{"formula": "HfCu2", "sg": "I4/mmm", "case": "constrained to the HfAu2 lattice", "xc": "rVV10", "density of electronic states g(E) within roughly 0.2 eV on either side of the Fermi level [states/eV per atom]": 0.604, "mean carrier speed at the Fermi energy [10⁵ m/s]": 2.693}
{"formula": "GeH3Cl", "sg": "Cmc21", "case": "at 4 gigapascals", "xc": "DD-r2SCANH", "calculated VBM–CBM gap [eV]": 7.14}